DFT results

BaCaSTe (P21/m, #11) | DFT (LDA) (remark: doubtful: it includes the strain energy of another functional's geometry) | formation energy: -2.1 eV/atom
SrMg2CuIn (I4mm, #107) | DFT-r2SCAN (remark: doubtful: it includes the strain energy of another functional's geometry) | formation energy: -0.2 eV/atom
AlB2-type yttrium diboride | LDA (VWN) | density of states within about 0.4 eV of the Fermi level: 0.350 states/eV per atom
CaAu2Sn2 (C2/m, #12) | DFT-r2SCAN | volume: 24 Å³/atom
CdHgSeS (R-3m, #166), 2 + 2 superlattice | DFT-r2SCAN | formation energy: -0.4 eV/atom
SnGeSeTe (R3m, #160) | MACE-MPA-0 (machine-learned potential) | bulk modulus: 28 GPa
AgSbSe (Pnma, #62) | DFT-r2SCAN | volume: 29 Å³/atom
ZrI2Cl (Ama2, #40) | r²SCAN+D3(BJ) (remark: doubtful: the cell's symmetry or starting geometry may have kept it from a lower structure) | density of states within about 0.4 eV of the Fermi level: 0.505 states/eV per atom